crystal & symmetry & method & density [g/cm³] & energy above competing phases [meV/atom] & cohesive energy [eV/atom] \\
\hline
Li3U2N5 & Cmmm & DFT-PBE & 7.11 & -115 & 5.49 \\